Simulation summary

Q: What does LAK give for a neutral Si vacancy in Mg2Si (Fm-3m) (48-atom cell)?
A: The net spin magnetic moment per cell is 2 μB and the highest spin moment of any atom is 0.026 μB.

Q: What does DFT-HSE06 give for hcp Y (P63/mmc)?
A: The calculated bandgap energy is 0.00 eV.
Experiment gives it a band gap of 0 eV (α, a metal, no gap).

Task: estimate the SevenNet-0+D3(BJ) (machine-learned potential) result for In6TeSeF14 (Cm).
Answer: highest Γ-point phonon frequency of the simulation cell 439.9 cm^-1

Q: What does DFT (LDA) give for a neutral Te-on-Ti antisite in TiTe2 (R-3m) (36-atom cell, Ti-rich) (remark: doubtful: it includes the strain energy of another functional's geometry)?
A: The formation energy is 4.07 eV.

Task: estimate the vdW-DF-C09 result for Sc5Fe(100) (C2/m) (15.3 Å thick layer) (remark: doubtful: it includes the strain energy of another functional's geometry).
Answer: specific surface energy 1.39 J m⁻²

Task: estimate the MS0 result for Li2AcBS4(100) (I-42m) (6.3 Å thick layer).
Answer: CBM depth below vacuum 3.71 eV

Q: What does DFT-HSE06 give for a neutral P interstitial in CsNbP2O8 (C2/m) (36-atom cell, from the pure elements) (remark: doubtful: it includes the strain energy of another functional's geometry)?
A: The formation energy is 3.42 eV.

Q: What does r2SCAN+SOC give for Cd substituting for Zn (Cd_Zn) (site 2 of 3) in ScHf2Zn9 (C2/m) (substituted fraction x = 1/27)?
A: The DOS near EF (about ±0.4 eV) is 0.580 states/eV per atom.

Q: What does DFT-PBEsol give for La2YCu3O6 (C2/m)?
A: The volume per atom is 16.8 Å³/atom.

Q: What does PET-MAD-S 1.6 (machine-learned potential) give for ordered Al1.5Ga0.5SSe2 (P1)?
A: The formation energy is -1.01 eV atom⁻¹.

Q: What does DFT-HSE06 give for In4Bi(001) (C2/m) (11.0 Å thick layer)?
A: The DOS near EF (about ±0.2 eV) is 0.499 states/eV per atom.

Task: estimate the SevenNet-0 (machine-learned potential) result for Nb5CoRu5Pt (Imm2) (remark: doubtful: it relaxed to a cell whose proportions differ from the given one's by over 8%).
Answer: polycrystalline shear wave velocity 1.456 km/s and Debye temperature from elastic wave velocities 197.3 K

Q: What does rMS-RPBEl give for Cr3Si (Pm-3n)?
A: The DOS near EF (about ±0.4 eV) is 0.664 states/eV per atom.

Task: estimate the DFT-r2SCAN result for a neutral H interstitial in VMn2Al5 (I4/mmm) (32-atom cell, from the pure elements) (remark: doubtful).
Answer: formation energy 0.60 eV

Task: estimate the DFT-PBEsol result for SrMg2Zn2In2(11-20) (R-3m) (6.9 Å thick layer) (remark: doubtful).
Answer: DOS near EF (about ±0.2 eV) 0.419 states/eV per atom

Task: estimate the DFT-PBEsol result for a neutral C vacancy (V_C) in RbCO2 (Pbam) (32-atom supercell, referenced to the pure elements).
Answer: formation energy 3.13 eV

Task: estimate the DFT-HSE06 result for a neutral Au vacancy in CaAuAs (P31m) (27-atom cell, from the pure elements) (remark: doubtful: it includes the strain energy of another functional's geometry).
Answer: formation energy 0.59 eV

Task: estimate the DFT-r2SCAN result for double perovskite La2ZnIrO6.
Answer: net magnetic moment μ 0.10 μB/atom

Q: What does DFT-HSE06 give for Cd6SnSi5P9As3 (P1) (two dopants in close proximity)?
A: The calculated largest energy gap near the Fermi level is 1.917 eV, the calculated energy of the lowest unoccupied state relative to the highest occupied state is 1.917 eV and the defect pairing energy (negative when pairing is favourable) is 0.032 eV.

Task: estimate the r2SCAN+SOC result for the (001) surface of Ta2Mn (I4/mmm) (4.8 Å film).
Answer: net magnetic moment μ 0.26 μB/atom

Task: estimate the WC result for RbMgBi(100) (P4/nmm) (9.9 Å thick layer).
Answer: valence band maximum below the vacuum level 3.25 eV

Task: estimate the TASK result for Cs2CrHg2Br4 (I4/mmm).
Answer: highest spin moment of any atom 3.914 μB

Task: estimate the HSE06+D3(BJ) result for a neutral Sc vacancy (V_Sc) (4-fold site) in Sc2I3 (C2/m) (30-atom supercell).
Answer: calculated largest energy gap near the Fermi level 0.584 eV, calculated energy of the lowest unoccupied state relative to the highest occupied state 0.584 eV, net spin magnetic moment per cell 3 μB and highest spin moment of any atom 0.343 μB

Q: What does DFT-r2SCAN give for TiCu2Sb (P4/mmm)?
A: The DOS near EF (about ±0.4 eV) is 0.454 states/eV per atom.

Q: What does OFR2 give for NbAu2 (P6/mmm)?
A: The DOS near EF (about ±0.4 eV) is 0.374 states/eV per atom.

Q: What does WC give for V2MoO6(100) (P4_2/mnm) (9.3 Å thick layer)?
A: The net magnetic moment μ is 0.09 μB/atom.

Task: estimate the rVV10 result for VSn2PtS8 (Cm).
Answer: calculated bandgap energy 0.00 eV

Task: estimate the DFT-HSE06 result for FeCo2Pt5Ni2(110) (P2/m) (4.6 Å thick layer).
Answer: net magnetic moment μ 1.21 μB/atom

Task: estimate the PBEsol+D3(BJ) result for As substituting for Se (6-fold site) in Sb2Se2Te (R3m) (1 in 14) (remark: doubtful: it includes the strain energy of another functional's geometry).
Answer: substitution energy 0.97 eV

Q: What does mBEEF give for Ca2SiTe2Se2 (Cmmm)?
A: The formation energy is -1.00 eV atom⁻¹.

Q: What does DFT-r2SCAN give for Ag2CuSnSe4(100) (I-42m) (5.7 Å thick layer)?
A: The specific surface energy is 0.56 J m⁻².

Q: What does DFT-HSE06 give for Nb2WTiO8(010) (Cmmm) (6.9 Å thick layer) (remark: doubtful)?
A: The work function is 3.99 eV.